Calculated properties

RPBE on rescaled r²SCAN geometries gives a freestanding 0.47-nm-diameter nanowire oriented along the [10-10] direction of hexagonal elemental ruthenium (P63/mmc) (6 atoms per period) (remark: this method missed its lab check on elements' work functions) a work function Φ of 3.85 eV.